DFT results

At the rev-vdW-DF2//r2SCAN+rVV10 level, the reaction Cu(PF3)2* + 2 Cl* → Cu vacancy + CuCl2(PF3)2(g) at a top Cu atom (originally bonded to 4 Cl) on CuCl₂ surface with (001) orientation (1.67 nm² supercell) (remark: not checked against measurements; a lower magnetic state may exist; an electron also moves, which the equation doesn't show; another spin state is close in energy; its electronic state is in doubt) shows an energy to desorb the etch product of 1.88 eV. According to r2SCAN+rVV10, the reaction Al(CH3COO)3* → Al vacancy + Al(CH3COO)3(g) at a top Al atom (originally bonded to 5 F) on α-AlF3(01-12) at its fivefold site (1.92 nm² cell) (remark: not checked against measurements; a state may be metastable) has an energy to desorb the etch product of 5.80 eV. At the r2SCAN+rVV10 level, the reaction NiBr2* → Ni vacancy + NiBr2(g) at a top Ni atom (originally bonded to 5 F) on NiF₂ surface with (110) orientation (1.20 nm² supercell) (remark: not checked against measurements) shows an energy to desorb the etch product of 4.70 eV. According to RPBE//r2SCAN+rVV10, the reaction Hf(CH3COO)4* → Hf vacancy + Hf(CH3COO)4(g) at a top Hf atom (originally bonded to 6 F) on HfF₄ surface with (100) orientation (1.52 nm² supercell) (remark: not checked against measurements; a state may be metastable) has an energy to desorb the etch product of -0.56 eV. At the rev-vdW-DF2//r2SCAN+rVV10 level, the reaction In(OCH3)2* + F* → In vacancy + InF(OCH3)2(g) at a top In atom (originally bonded to 3 O and 3 F) on F-covered bixbyite In₂O₃(111) with 3.4 F atoms per nm² (1.78 nm² supercell) (remark: not checked against measurements) shows an energy to desorb the etch product of 6.01 eV. At the ωB97M-V//r2SCAN+rVV10 level, the reaction La(CH3COO)2* + Cl* → La vacancy + LaCl(CH3COO)2(g) at a top La atom (originally bonded to 8 Cl) on LaCl₃ surface with (101̄0) orientation (1.96 nm² supercell) (remark: not checked against measurements) shows an energy to desorb the etch product of 5.54 eV. At the RPBE//r2SCAN+rVV10 level, the reaction LaCl3(PMe3)* + 3 H* (on O) → La vacancy holding 3 H + LaCl3(PMe3)(g) at a top La atom (originally bonded to 6 O) on clean hexagonal La₂O₃(0001) surface (1.20 nm² supercell) (remark: not checked against measurements; a state may be metastable) shows an energy to desorb the etch product of 1.56 eV. At the RPBE//r2SCAN+rVV10 level, the reaction Mn(NH2)2* → Mn vacancy + Mn(NH2)2(g) at a top Mn atom (originally bonded to 5 Cl) on MnCl₂ surface with (101̄4) orientation (1.58 nm² supercell) (remark: not checked against measurements) shows an energy to desorb the etch product of 1.81 eV. According to HSE06-D3(BJ)//r2SCAN+rVV10, the reaction SnH3* + F* → Sn vacancy + SnH3F(g) at a top Sn atom (originally bonded to 6 F) on SnF₄ surface with (001) orientation (1.65 nm² supercell) (remark: not checked against measurements; a state may be metastable) has an energy to desorb the etch product of 3.42 eV. According to HSE06-D3(BJ)//r2SCAN+rVV10, the reaction SrBr2* → Sr vacancy + SrBr2(g) at a top Sr atom (originally bonded to 7 F) on SrF2(111) (1.29 nm² cell) (remark: not checked against measurements; a state may be metastable) has an energy to desorb the etch product of 6.55 eV. According to rev-vdW-DF2//r2SCAN+rVV10, the reaction CoCl2(NH3)* + 2 H* (on O) → Co vacancy holding 2 H + CoCl2(NH3)(g) at a top Co atom (originally bonded to 5 O) on clean CoO(100) (1.42 nm² supercell) (remark: not checked against measurements; a structure isn't fully relaxed; its electronic state is in doubt) has an energy to desorb the etch product of 2.49 eV. According to RPBE//r2SCAN+rVV10, the reaction Al(THF)2* + 3 F* → Al vacancy + AlF3(THF)2(g) at a top Al atom (originally bonded to 3 F and 3 O) on fluorinated α-Al2O3(0001), with 10.2 F per nm² (in a rebuilt form of the surface, 1.37 nm² cell) (remark: not checked against measurements; a state may be metastable; the surface has many rebuilt forms, and lower ones may exist) has an energy to desorb the etch product of 1.70 eV. At the rev-vdW-DF2//r2SCAN+rVV10 level, the reaction Cd(NMe2)* + F* → Cd vacancy + CdF(NMe2)(g) at a top Cd atom (originally bonded to 7 F) on CdF₂ surface with (111) orientation (1.50 nm² supercell) (remark: not checked against measurements; a state may be metastable) shows an energy to desorb the etch product of 3.42 eV. At the r2SCAN+rVV10 level, the reaction ZrI4* → Zr vacancy + ZrI4(g) at a top Zr atom (originally bonded to 6 F; already out on the surface, 6.4 Å from its lattice site) on fluorinated m-ZrO₂(1̄11) with 18.0 F/nm² (for a reconstructed variant of the surface, lateral cell area 1.33 nm²) (remark: not checked against measurements; a state may be metastable; includes a rearrangement of the surface; the surface has many rebuilt forms, and lower ones may exist; the surface is metastable, as it has a lower form) shows an energy to desorb the etch product of 2.08 eV. According to RPBE//r2SCAN+rVV10, the reaction Sc(TMEDA)* + 3 F* → Sc vacancy + ScF3(TMEDA)(g) (TMEDA = tetramethylethylenediamine) at a top Sc atom (originally bonded to 6 F) on sixfold-coordinated site on ScF₃(100) (1.62 nm² supercell) (remark: not checked against measurements; includes a rearrangement of the surface; the vacancy's form may be peculiar to r2SCAN+rVV10) has an energy to desorb the etch product of 3.26 eV. At the RPBE//r2SCAN+rVV10 level, the reaction Zr(TMEDA)* + 4 F* → Zr vacancy + ZrF4(TMEDA)(g) (TMEDA = tetramethylethylenediamine) at a top Zr atom (originally bonded to 6 F) on ZrF₄ (amorphous) (1.39 nm² supercell) (remark: not checked against measurements; one site of one small amorphous model) shows an energy to desorb the etch product of 0.42 eV.